{"formula": "ordered GaP0.375As0.625", "sg": "#160", "case": "neutral point defect V_As (site 3 of 5), supercell size: 48 atoms", "xc": "r²SCAN+D3(BJ)", "remark": "doubtful: the moment doesn't fit the electron count, so bands are partly filled on this k-mesh", "total spin moment per cell [μ_B]": 0.625, "largest single-site spin moment (m_max) [μ_B]": 0.062}
{"formula": "CuMnTe2", "sg": "#115", "case": "point defect Cd_Mn, x_Cd = 25%", "xc": "LDA", "remark": "doubtful: the smearing may have much effect on the result", "total spin moment per cell [μ_B]": 11.28}
{"formula": "Mg2SiO4", "sg": "P-3m1", "case": "Co substituting for Mg (site 2 of 2), 1 in 12", "xc": "PBEsol", "total spin moment per cell [μ_B]": 3, "largest single-site spin moment (m_max) [μ_B]": 2.510}
{"formula": "MgHgZn2S4", "sg": "I-42m", "case": "Cu substituting for Hg, 1 in 4", "xc": "AM05", "remark": "doubtful", "total spin moment per cell [μ_B]": 0.402, "largest single-site spin moment (m_max) [μ_B]": 0.146}
{"formula": "SrMnTeO6", "sg": "P312", "case": "neutral O vacancy, 27-atom cell", "xc": "PBEsol", "total spin moment per cell [μ_B]": 9, "largest single-site spin moment (m_max) [μ_B]": 2.489}
{"formula": "CsHS", "sg": "#87", "case": "point defect Bi_S, 1 out of 8", "xc": "HSE06", "total spin moment per cell [μ_B]": 1, "largest single-site spin moment (m_max) [μ_B]": 0.425}
{"formula": "In5GaP5As", "sg": "#25", "case": "neutral point defect V_P (site 4 of 5), supercell size: 24 atoms", "xc": "WC", "remark": "doubtful: the moment doesn't fit the electron count, so bands are partly filled on this k-mesh", "total spin moment per cell [μ_B]": 0.679, "largest single-site spin moment (m_max) [μ_B]": 0.128}
{"formula": "Sb4O5Cl2", "sg": "P21/c", "case": "Se substituting for Cl, 1 in 8", "xc": "r²SCAN+D3(BJ)", "total spin moment per cell [μ_B]": 1, "largest single-site spin moment (m_max) [μ_B]": 0.430}